Calculated properties

monoclinic RbNaPu2Br8 in P2/m by r²SCAN+rVV10 → closest Pu–Br contact distance 2.81 Å, closest Na–Br contact distance 2.91 Å, closest Rb–Br contact distance 3.26 Å
tetragonal Sr2CrO3Br in P4/nmm by r²SCAN+U+rVV10 → closest Cr–O contact distance 1.88 Å, closest Sr–O contact distance 2.42 Å, closest Sr–Br contact distance 3.09 Å
tetragonal AgMo2SbO8 in I-4 by r²SCAN → closest Mo–O contact distance 1.78 Å, closest Sb–O contact distance 2.40 Å, closest Ag–O contact distance 2.49 Å
monoclinic LiTlBaCl4 in P2_1/m by r²SCAN+rVV10 → closest Li–Cl contact distance 2.28 Å, closest Ba–Cl contact distance 3.05 Å, closest Tl–Cl contact distance 3.10 Å
orthorhombic Mg5NiAg6 in Immm by r²SCAN → closest Ni–Ag contact distance 2.68 Å, closest Mg–Ag contact distance 2.77 Å
TlBiZnCl6 in P-31c by r²SCAN+rVV10 → closest Zn–Cl contact distance 2.47 Å, closest Bi–Cl contact distance 2.72 Å, closest Tl–Cl contact distance 3.15 Å
MgTiZnGa in Pmmm by r²SCAN → closest Mg–Zn contact distance 2.77 Å, closest Ti–Ga contact distance 2.77 Å
rhombohedral Sc6TaO12 in R-3 by r²SCAN → closest Ta–O contact distance 1.98 Å, closest Sc–O contact distance 2.05 Å
orthorhombic KRhNpS3 in Cmcm by r²SCAN → closest Rh–S contact distance 2.32 Å, closest Np–S contact distance 2.69 Å, closest K–S contact distance 3.30 Å
tetragonal Mn2Ni in I4_1/amd by r²SCAN → first-neighbor distance r(Mn–Mn) 2.52 Å, closest Mn–Ni contact distance 2.57 Å
monoclinic Sr2Ca2Co3FeO12 in Pm by r²SCAN+U → closest Co–O contact distance 1.77 Å, closest Fe–O contact distance 1.86 Å, closest Ca–O contact distance 2.34 Å, closest Sr–O contact distance 2.52 Å
orthorhombic Ca3Cu3Ga8 in Immm by r²SCAN → closest Cu–Ga contact distance 2.53 Å, closest Ca–Cu contact distance 3.05 Å, closest Ca–Ga contact distance 3.06 Å
KNaAg2I4 in I222 by r²SCAN+rVV10 → closest Ag–I contact distance 2.69 Å, closest Na–I contact distance 3.04 Å, closest K–I contact distance 3.57 Å
rhombohedral Ag2CoMnCl6 in R3 by r²SCAN+U → closest Co–Cl contact distance 2.45 Å, closest Mn–Cl contact distance 2.53 Å, closest Ag–Cl contact distance 2.59 Å
triclinic PdAgAu4 in P-1 by r²SCAN → first-neighbor distance r(Au–Au) 2.82 Å, closest Pd–Au contact distance 2.82 Å, closest Ag–Au contact distance 2.86 Å
monoclinic Ta3Ga7 in C2/m by r²SCAN → closest Ta–Ga contact distance 2.66 Å, first-neighbor distance r(Ga–Ga) 2.67 Å
monoclinic CaLaY2Bi4 in P2/m by r²SCAN+rVV10 → closest Y–Bi contact distance 3.15 Å, closest Ca–Bi contact distance 3.25 Å, closest La–Bi contact distance 3.27 Å
tetragonal Y2Rh4Ga3Al in P-4m2 by r²SCAN → closest Rh–Ga contact distance 2.43 Å, closest Rh–Al contact distance 2.47 Å, closest Y–Rh contact distance 3.15 Å
Y2At3 in C2/m by r²SCAN+rVV10 → closest Y–At contact distance 3.12 Å
YSc3C2Se2 in P3m1 by r²SCAN → closest Sc–C contact distance 2.38 Å, closest Y–C contact distance 2.47 Å, closest Sc–Se contact distance 2.76 Å
orthorhombic In3Te in Pmmn by r²SCAN+rVV10 → first-neighbor distance r(In–In) 3.15 Å, closest In–Te contact distance 3.16 Å
rhombohedral ThHfCo2H6 in R-3m by r²SCAN → closest Co–H contact distance 1.62 Å, closest Hf–H contact distance 2.06 Å, closest Th–H contact distance 2.46 Å
hexagonal Sr3Cu8Sn4 in P6_3mc by r²SCAN → first-neighbor distance r(Cu–Cu) 2.49 Å, closest Cu–Sn contact distance 2.71 Å, closest Sr–Cu contact distance 3.26 Å
hexagonal UReB3 in P6_3/mmc by r²SCAN → first-neighbor distance r(B–B) 1.73 Å, closest Re–B contact distance 2.31 Å, closest U–B contact distance 2.58 Å